Calculated properties

| formula | case | theory | remark | result |
|---|---|---|---|---|
| InGaZnO4 (amorphous, 6.9 surface OH per nm²) | surface O atom (bonded to Ga and In, and to Ta of the adsorbate; 0.4 Å below the adsorbate-free surface's top heavy atom) beside the adsorbed product of the step O-Ta(NtBu)(NEt2)2* + H2O → O-Ta(NtBu)(NEt2)(OH)* + HNEt2 (earlier: Ta(NtBu)(NEt2)3 binds at O-H and loses NEt2 as HNEt2), coverage 0.86 per nm² | r²SCAN ΔSCF on r²SCAN+rVV10 geometries | its lab check passed, but had no case like this; one small patch, and a learned potential made the glass; the surface is metastable, as it has a lower form; the product may have lower forms | O 1s core ionization energy (relative to the vacuum level of the surface with no adsorbate, calibrated using one experimental peak) 535.11 eV; ΔBE(O 1s) vs. the substrate peak 0.56 eV; initial-state part of BE(O 1s) − BE(substrate O 1s) 0.35 eV; O 1s XPS shift due to final-state effects, measured from the substrate's own peak 0.21 eV |
| Ge(100)-(2×1), with one OH and one H on each dimer, and every OH on the same side of the row | surface O atom (bonded to H and Ge, and to In of the adsorbate; 0.1 Å below the adsorbate-free surface's top heavy atom) beside the adsorbed product of the step O-H* + InMe3 → O-InMe2* + CH4, coverage 0.78 per nm² | HSE06 ΔSCF on r²SCAN+rVV10 geometries | its lab check passed, but had no case like this; the product may have lower forms | O 1s core ionization energy (relative to the vacuum level of the surface with no adsorbate, calibrated using one experimental peak) 536.81 eV |
| clean Pt(111) surface | O atom (in O2; bonded to O, and to Pt of the surface) of reacted O3 (split into O2 (on Pt) and O (on Pt)), coverage 0.94 per nm² | RPBE ΔSCF on r²SCAN+rVV10 geometries | other products may be lower | O 1s core-level binding energy relative to EF (calibrated against one experimental peak) 530.66 eV |
| ZnO(0001) (wurtzite, hydroxylated, 5.6 bridging OH/nm²) | surface O atom (bonded to 2 H and Zn; donating an H bond to O; 0.6 Å above the adsorbate-free surface's top heavy atom) beside intact adsorbed acetylacetone (enol), coverage 0.92 per nm² | r²SCAN ΔSCF on r²SCAN+rVV10 geometries | the slab has an unscreened polarization field; the slab's own field lowers the top's lines by roughly 0.2 eV against the substrate's; at best metastable, as a reacted form is lower; a bond of the surface opens | O 1s core ionization energy (relative to the vacuum level of the surface with no adsorbate, calibrated using one experimental peak) 536.45 eV; ΔBE(O 1s) vs. the substrate peak 3.17 eV; initial-state part of BE(O 1s) − BE(substrate O 1s) 1.41 eV |
| hydroxyl-terminated monoclinic HfO2 (-111) (terminal OH: 2.3 nm⁻², bridging OH: 2.3 nm⁻², H2O: 2.3 nm⁻²) | surface O atom (bonded to 3 Hf, and to Mo of the adsorbate; 1.4 Å below the adsorbate-free surface's top heavy atom) beside intact adsorbed MoF6, coverage 0.76 per nm² | r²SCAN ΔSCF on r²SCAN+rVV10 geometries | its lab check passed, but had no case like this; a bond of the surface opens | O 1s core ionization energy (relative to the vacuum level of the surface with no adsorbate, calibrated using one experimental peak) 535.97 eV; ΔBE(O 1s) vs. the substrate peak 1.23 eV; initial-state part of BE(O 1s) − BE(substrate O 1s) 1.41 eV; O 1s XPS shift due to final-state effects, measured from the substrate's own peak -0.18 eV |
| (0001)-oriented α-Al2O3 with its surface hydroxylated to 15.3 bridging OH per nm² | surface O atom (bonded to H, and to Ta of the adsorbate; donating an H bond to O; 1.1 Å above the adsorbate-free surface's top heavy atom) beside reacted TaBr5 (turned into Br5HOTa (with OH from the slab, with no bond to the surface)), coverage 0.73 per nm² | PBEsol ΔSCF on r²SCAN+rVV10 geometries | its lab check passed, but had no case like this; other products may be lower | O 1s core ionization energy (relative to the vacuum level of the surface with no adsorbate, calibrated using one experimental peak) 535.33 eV; ΔBE(O 1s) vs. the substrate peak 0.99 eV |
| clean Ag(111) surface | O atom (in ClMoO2; bonded to Mo) of the adsorbed product of the step MoO2Cl2 → MoO2Cl* + Cl*, coverage 0.87 per nm² | r²SCAN ΔSCF on r²SCAN+rVV10 geometries | its lab check passed, but had no case like this; the product may have lower forms | O 1s core-level binding energy relative to EF (calibrated against one experimental peak) 529.97 eV |
| fluorinated anatase TiO2(101), with 5.2 terminal F and 5.2 bridging F per nm² | O atom (bonded to H and C, and to Ti of the surface; donating an H bond to F) of intact adsorbed iPrOH, coverage 0.86 per nm² | HSE06 ΔSCF on r²SCAN+rVV10 geometries | its lab check passed, but had no case like this | O 1s core ionization energy (relative to the vacuum level of the surface with no adsorbate, calibrated using one experimental peak) 539.55 eV; ΔBE(O 1s) vs. the substrate peak 2.02 eV |
| α-cristobalite SiO2(101) with 4.9 NH2 per nm² | O atom (in O2; bonded to O, and to Si of the surface) of reacted O3 (split into H2NO (with NH2 from the slab, with no bond to the surface) and O2 (on Si)), coverage 0.61 per nm² | HSE06 ΔSCF on r²SCAN+rVV10 geometries | its lab check passed, but had no case like this; one of several forms of this termination; the surface is metastable, as it has a lower form; other products may be lower | O 1s core ionization energy (relative to the vacuum level of the surface with no adsorbate, calibrated using one experimental peak) 537.13 eV; ΔBE(O 1s) vs. the substrate peak 0.83 eV |
| bare zinc-blende ZnS(110) | O atom (bonded to S and Zn of the surface; O-surface S 1.65 Å, O-surface Zn 1.99 Å) of reacted O3 (split into 3 × O (on S and Zn)), coverage 0.82 per nm² | PBEsol ΔSCF on r²SCAN+rVV10 geometries | its lab check passed, but had no case like this; other products may be lower | O 1s core ionization energy (relative to the vacuum level of the surface with no adsorbate, calibrated using one experimental peak) 536.58 eV |
| clean Ir(111) surface | O atom (in CH2O; bonded to C, and to 2 Ir of the surface) of the adsorbed product of the step OMe* → H2C=O* + H* (earlier: OMe is adsorbed alone), coverage 0.98 per nm² | r²SCAN ΔSCF on r²SCAN+rVV10 geometries | the product may have lower forms | O 1s core-level binding energy relative to EF (calibrated against one experimental peak) 530.47 eV |
| bare Mo(110) | O atom (bonded to C, and to Mo of the surface; one of 2 alike) of intact adsorbed dicobalt hexacarbonyl tert-butylacetylene, coverage 0.65 per nm² | r²SCAN ΔSCF on r²SCAN+rVV10 geometries | its lab check passed, but had no case like this; partly dissociated, with a bond stretched by over 18% | O 1s core-level binding energy relative to EF (calibrated against one experimental peak) 530.71 eV |
| fluorinated bixbyite Y2O3(111) at a bridging F coverage of 3.1 nm⁻² | surface O atom (bonded to H and 3 Y; 0.5 Å below the adsorbate-free surface's top heavy atom) beside reacted HCOOH (split into CHO2 (on Y) and H (on O)), coverage 0.52 per nm² | r²SCAN ΔSCF on r²SCAN+rVV10 geometries | its lab check passed, but had no case like this; other products may be lower | O 1s core ionization energy (relative to the vacuum level of the surface with no adsorbate, calibrated using one experimental peak) 536.68 eV; ΔBE(O 1s) vs. the substrate peak 2.71 eV; initial-state part of BE(O 1s) − BE(substrate O 1s) 1.44 eV; O 1s XPS shift due to final-state effects, measured from the substrate's own peak 1.27 eV |
| clean Ta(110) surface | O atom (bonded to 3 Ta of the surface) of reacted N2O (split into N2 (on Ta) and O (on Ta)), coverage 0.81 per nm² | RPBE ΔSCF on r²SCAN+rVV10 geometries | other products may be lower | O 1s core-level binding energy relative to EF (calibrated against one experimental peak) 530.67 eV |
| TiN(111) with NH adsorbed at 100% of the lattice positions that the next N atoms would occupy | O atom (in CO2; bonded to C; accepting 2 H bonds from N) of reacted CO2 (turned into CHNO2 (with NH from the slab, on Ti)), coverage 1.08 per nm² | r²SCAN ΔSCF on r²SCAN+rVV10 geometries | its lab check passed, but had no case like this; an idealized termination; other products may be lower | O 1s core-level binding energy relative to EF (calibrated against one experimental peak) 530.94 eV |
| clean Co(0001) surface | O atom (bonded to H and C, and to Co of the surface) of intact adsorbed CF3COOH, coverage 1.19 per nm² | r²SCAN ΔSCF on r²SCAN+rVV10 geometries | its lab check passed, but had no case like this | O 1s core-level binding energy relative to EF (calibrated against one experimental peak) 533.03 eV |
| bare cubic TaN(100), distorted | O atom (in CH3O; bonded to C, and to Ta of the surface) of reacted SiMe3(OMe) (split into C3H9Si (on N) and CH3O (on Ta)), coverage 0.65 per nm² | RPBE ΔSCF on r²SCAN+rVV10 geometries | its lab check passed, but had no case like this; the thin slab distorts; the surface is metastable, as it has a lower form; the slab is probably too thin, so it may be 0.4 eV off; other products may be lower | O 1s core-level binding energy relative to EF (calibrated against one experimental peak) 531.52 eV |
| amorphous HfO2 between Ti3AlC(001) electrodes | added O atom (bonded to 1 Al at 1.82 Å and 2 Hf at 2.00 to 2.13 Å; 1.8 Å into the amorphous HfO2 from the electrode's outer plane) at interstitial O (1.8 Å into the amorphous HfO2 from the electrode's outer plane) in a stack | LAK ΔSCF on r²SCAN geometries | atoms' shifts narrowly missed their lab check; one small model of the interface; the stack's own moments are left out; the oxide's binding energies are probably too high | O 1s BE (vs. EF, calibrated to one measured line) 530.96 eV |
| bixbyite In2O3 exposing an adsorbate-free (111) plane | surface O atom (bonded to In, and to W of the adsorbate; 1.0 Å above the adsorbate-free surface's top heavy atom) beside reacted WF6 (split into F5W (on In and O) and F (on In)), coverage 0.56 per nm² | HSE06 ΔSCF on r²SCAN+rVV10 geometries | its lab check passed, but had no case like this; other products may be lower; less sure, as electrons probably drifted into a level that the hole pulls down | O 1s core ionization energy (relative to the vacuum level of the surface with no adsorbate, calibrated using one experimental peak) 537.17 eV; ΔBE(O 1s) vs. the substrate peak 2.27 eV |
| OH-terminated MgO(111) with a bridging OH density of 13.1 nm⁻² | surface O atom (bonded to 3 Mg, and to Ti of the adsorbate; 0.1 Å above the adsorbate-free surface's top heavy atom) beside the adsorbed product of the step O-H* + TiCl4 → O-TiCl3* + HCl, coverage 1.09 per nm² | r²SCAN ΔSCF on r²SCAN+rVV10 geometries | its lab check passed, but had no case like this; the product may have lower forms | O 1s core ionization energy (relative to the vacuum level of the surface with no adsorbate, calibrated using one experimental peak) 532.89 eV; ΔBE(O 1s) vs. the substrate peak 0.66 eV; initial-state part of BE(O 1s) − BE(substrate O 1s) 1.41 eV; O 1s XPS shift due to final-state effects, measured from the substrate's own peak -0.75 eV |
| clean (110) surface of In0.5Ga0.5As | O atom (in OH; bonded to H, and to As of the surface; donating an H bond to O) of reacted H2O2 (split into OH (on As) and OH (on Ga)), coverage 0.69 per nm² | r²SCAN ΔSCF on r²SCAN+rVV10 geometries | its lab check passed, but had no case like this; the alloy is an ordered stand-in; other products may be lower | O 1s core ionization energy (relative to the vacuum level of the surface with no adsorbate, calibrated using one experimental peak) 535.63 eV |
| bare C54-TiSi2(001) | O atom (bonded to Si and Ti of the surface) of reacted Co(CO)3(NO) (split into C3CoO3 (on Si and Ti), N (on Si and Ti) and O (on Si and Ti)), coverage 0.64 per nm² | PBEsol ΔSCF on r²SCAN+rVV10 geometries | its lab check passed, but had no case like this; the thin slab distorts; the surface is metastable, as it has a lower form; other products may be lower | O 1s core-level binding energy relative to EF (calibrated against one experimental peak) 530.23 eV |
| clean Cu(111) surface | O atom (bonded to C; one of 6 alike) of intact adsorbed dicobalt hexacarbonyl tert-butylacetylene, coverage 0.67 per nm² | RPBE ΔSCF on r²SCAN+rVV10 geometries | its lab check passed, but had no case like this; partly dissociated, with a bond stretched by over 18% | O 1s core-level binding energy relative to EF (calibrated against one experimental peak) 531.59 eV |
| bare (0001)-oriented slab of hexagonal La2O3 | surface O atom (bonded to 3 La, and to C of the adsorbate; 0.4 Å above the adsorbate-free surface's top heavy atom) beside intact adsorbed acetylacetone (enol), coverage 0.83 per nm² | r²SCAN ΔSCF on r²SCAN+rVV10 geometries | its lab check passed, but had no case like this; at best metastable, as a reacted form is lower; a little less sure, as it converged slowly | O 1s core ionization energy (relative to the vacuum level of the surface with no adsorbate, calibrated using one experimental peak) 535.17 eV |
| clean β-Ga2O3(010) surface | surface O atom (bonded to 4 Ga; 1.5 Å below the adsorbate-free surface's top heavy atom) beside reacted BCl3 (split into BCl2 (on Ga and O) and Cl (on Ga)), coverage 0.73 per nm² | PBEsol ΔSCF on r²SCAN+rVV10 geometries | its lab check passed, but had no case like this; the surface is metastable, as it has a lower form; other products may be lower | O 1s core ionization energy (relative to the vacuum level of the surface with no adsorbate, calibrated using one experimental peak) 536.90 eV; ΔBE(O 1s) vs. the substrate peak 0.48 eV |
| AlN(10-10) surface with every topmost Al capped by one OH and every topmost N by one H | surface O atom (bonded to H and Al, and to Mo of the adsorbate; donating an H bond to O; level with the adsorbate-free surface's top heavy atom; one of 2 alike) beside intact adsorbed MoO2Cl2, coverage 1.08 per nm² | r²SCAN ΔSCF on r²SCAN+rVV10 geometries | its lab check passed, but had no case like this; the surface is metastable, as it has a lower form | O 1s core ionization energy (relative to the vacuum level of the surface with no adsorbate, calibrated using one experimental peak) 536.83 eV |
| OH-terminated m-ZrO2(001) (7.5 bridging OH nm⁻²) | surface O atom (bonded to 2 Zr, and to Hf of the adsorbate; 0.7 Å below the adsorbate-free surface's top heavy atom; one of 2 alike) beside the adsorbed product of the step O-Hf(NMe2)3* + H2O → O-Hf(NMe2)2(OH)* + HNMe2 (earlier: Hf(NMe2)4 binds at O-H and loses NMe2 as HNMe2), coverage 0.93 per nm² | r²SCAN ΔSCF on r²SCAN+rVV10 geometries | its lab check passed, but had no case like this; the product may have lower forms | O 1s core ionization energy (relative to the vacuum level of the surface with no adsorbate, calibrated using one experimental peak) 534.65 eV; ΔBE(O 1s) vs. the substrate peak -0.37 eV; initial-state part of BE(O 1s) − BE(substrate O 1s) -0.48 eV; O 1s XPS shift due to final-state effects, measured from the substrate's own peak 0.11 eV |
| Pt(111)/a-Al2O3/Pt(111) | mean line of the regular O atoms 3 to 5.5 Å from the metal in the amorphous Al2O3 in a stack | LAK ΔSCF on r²SCAN geometries | one small model of the interface; the oxide's binding energies are probably too high | O 1s BE (vs. EF, calibrated to one measured line) 530.63 eV |
| clean (10-10) surface of GaN | O atom (bonded to O, and to Ga of the surface) of intact adsorbed O2, coverage 1.01 per nm² | HSE06 ΔSCF on r²SCAN+rVV10 geometries | its lab check passed, but had no case like this; less sure, as electrons probably drifted into a level that the hole pulls down | O 1s core ionization energy (relative to the vacuum level of the surface with no adsorbate, calibrated using one experimental peak) 535.96 eV |
| Si0.5Ge0.5(100) with OH and H coadsorbed at the Si and Ge sites, respectively, of every dimer, on alternate sides of the row | O atom (in O3Ru; bonded to Ru) of reacted RuO4 (split into O2Ru (on Ge and Si), O (on Si) and O (on Ge and Si)), coverage 0.82 per nm² | HSE06 ΔSCF on r²SCAN+rVV10 geometries | its lab check passed, but had no case like this; one random arrangement of the alloy; other products may be lower; less sure, as electrons probably drifted into a level that the hole pulls down | O 1s core ionization energy (relative to the vacuum level of the surface with no adsorbate, calibrated using one experimental peak) 534.72 eV |
| amorphous Al2O3 layer between (001)-oriented TiN electrodes with an additional 5.2 oxygen atoms per square nanometre | added O atom (bonded to 6 Ti at 2.17 to 2.21 Å; 4.3 Å into the electrode from the electrode's outer plane) at O on N's site (4.3 Å into the electrode from the electrode's outer plane) in a stack | PBEsol ΔSCF on r²SCAN geometries | atoms' shifts narrowly missed their lab check; one small model of the interface; the stack has a lower, rebuilt form | O 1s BE (vs. EF, calibrated to one measured line) 531.57 eV |
| β-Si3N4(0001):F,NH (6.0 and 6.0 nm⁻²) | O atom (bonded to C and Al; accepting an H bond from N) of intact adsorbed AlMe2(OiPr), coverage 0.67 per nm² | r²SCAN ΔSCF on r²SCAN+rVV10 geometries | its lab check passed, but had no case like this; at best metastable, as a reacted form is lower | O 1s core ionization energy (relative to the vacuum level of the surface with no adsorbate, calibrated using one experimental peak) 535.79 eV |